Calculated properties

According to r2SCAN with spin–orbit coupling + Boltzmann transport with a constant mean free path, Hg (R-3m) (r2SCAN-optimized geometry) (remark: not checked against measurements; the lattice has imaginary phonons at 295 K in one or more functionals) has a transverse ordinary magnetoresistance Δρ/ρ0 (three-axis mean, B × mean free path = 100 T·nm) of 0.42 %, a transverse ordinary magnetoresistance Δρ/ρ0 (three-axis mean, B × mean free path = 1000 T·nm) of 21 %, an orbital magnetoresistance with field parallel to current (average of three axes, B times mean free path = 100 T nm) of 0.33 % and an orbital magnetoresistance with field parallel to current (average of three axes, B times mean free path = 1000 T nm) of 16 %.